Simulation summary

At the DFT (r2SCAN) level, a neutral vacant As site in hexagonal Sn3Y10As3 (P-62m, no. 189) (32-atom host supercell, chemical potentials taken from the elemental phases) shows a defect formation enthalpy ΔHf of 4.6 eV.
At the EV93 level, the (11-20) surface of trigonal Al4AsSb3 (P3m1, no. 156) (d_slab = 6.4 Å) shows an ionization potential (IP) of 4.8 eV.
According to SevenNet-l3i5 (machine-learned potential), cubic CuPdIrTi (F-43m, no. 216) (remark: without LO-TO splitting) has an ω_max(Γ) of 162 cm-1.
According to HISS, the (110) surface of ZnPo (F-43m) (11.1 Å film) has an ionization potential (IP) of 5.4 eV.
According to rev-vdW-DF2, Si substituting for Al (site 2 of 2) in Zr8Al4CN3 (P-3m1) (1 in 12) (remark: doubtful: it includes the strain energy of another functional's geometry) has a ΔE_sub of -0.2 eV.
At the DFT-PBEsol level, a Cr dopant on a vanadium site in tetragonal spinel V2ZnO4 (1 of 8 replaced) shows a ΔE_sub of 0.9 eV.
According to DFT (r2SCAN), an Ag dopant on a Mg site in triclinic AuMgF5 (P-1, no. 2) (1 of 4 replaced) has a M_tot per cell of 1 Bohr magnetons and a largest single-site spin moment (m_max) of 0.601 Bohr magnetons.
According to HSE12s, the (010) surface of MgAgInSe3 (Cm) (6.4 Å film) has a theoretical band gap Eg of 2.3 eV.
According to HSE06+D3, a 2D sheet of rhombohedral ScI3 (R-3, no. 148) (4 ML) has a cleavage energy Ecl of 0.1 J m-2.
According to r2SCAN+D3(BJ)-ATM, the (100) surface of tetragonal AuScBa (P4/nmm, no. 129) (d_slab = 14.5 Å) has an E_vac − EF of 2.5 eV.
At the hybrid DFT (HSE06) level, a neutral vacant Ta site in trigonal TaZr2HfN4 (P3m1, no. 156) (32-atom host supercell, chemical potentials taken from the elemental phases) (remark: doubtful: it includes the strain energy of another functional's geometry) shows a defect formation enthalpy ΔHf of 2.9 eV.
At the DFT-PBEsol level, the (100) surface of AgInGeO4 (I-4) (13.5 Å film) shows an ionization potential (IP) of 7.1 eV.
According to DFT-PBEsol, cubic ZnNiCoZr (F-43m, no. 216) has a mean atomic volume of 13 Å3/atom.
At the r2SCAN+SOC level, a Te dopant on a S site in a sheet of InGeS3 (16.7% Te-doped) (remark: doubtful) shows an ionization potential (IP) of 6.3 eV.
According to DFT (LDA), L12 Ru3Nb has a N(E) within ~0.4 eV of EF of 1.123 states/eV per atom.
According to r2SCAN+SOC, the (10-10) surface of Y3Ag2Al (P-3m1) (13.1 Å film) has a N(E) within ~0.2 eV of EF of 0.786 states/eV per atom.
According to hybrid DFT (HSE06), the (11-20) surface of trigonal MgKSbCl6 (P312, no. 149) (d_slab = 6.7 Å) has a specific surface energy of 0.1 J m-2.
According to GW (G0W0 from r2SCAN), trigonal MoW2Te6 (P3m1, no. 156) has a theoretical largest gap near EF of 1.270 eV and a theoretical occupied-unoccupied gap of 1.270 eV.
According to DFT-PBEsol, N substituting for O (next to 2 Pt) in Ca2PtO4 (Pbam) (1 in 16) has a M_tot per cell of 1 Bohr magnetons and a largest single-site spin moment (m_max) of 0.422 Bohr magnetons.
According to DFT (LDA), a neutral Mg vacancy (next to 2 Cu and 10 Mg) in Mg14CuAl (P-6m2) (48-atom cell) has a N(E) within ~0.4 eV of EF of 0.320 states/eV per atom.
According to DFT-PBEsol, a Be dopant on a Si site (site 4 of 8) in 24R-SiC (3.12% Be-doped) (remark: doubtful) has a theoretical largest gap near EF of 0.991 eV. As measured, undoped SiC (24R, R3m) has a band gap of 2.73 eV (indirect, exciton energy gap, free-exciton binding energy not added, low temperature, optical absorption and luminescence).
At the hybrid DFT (HSE06) level, orthorhombic Cd2MgSTe2 (Imm2, no. 44) shows a unit-cell parameter a of 4.437 Å, a b-axis length of 13.38 Å, a c of 6.234 Å, a volumetric mass density of 4.814 g/cm3, a mean distance to the closest neighbouring atom of 2.628 Å and a minimum interatomic distance of 2.517 Å.
According to DFT (r2SCAN), rhombohedral Zn3Rh4Mg (R-3m, no. 166) has an E_f of -0.4 eV atom⁻¹.
At the PET-OMat-S (machine-learned potential) level, a Si dopant on a Ga site (site 3 of 3) in orthorhombic Ga4Cu3PdY2 (C222, no. 21) (1 of 12 replaced) shows a ΔE_sub of -0.5 eV.